At the DFT (PBEsol) level, Fr₂AgAsCl₆ in Fm-3m ((001) plane strained biaxially by +1.2%) shows a total energy per atom referenced to zero strain of 1.145 meV/atom and an average in-plane stress (tensile positive) of 0.525 GPa.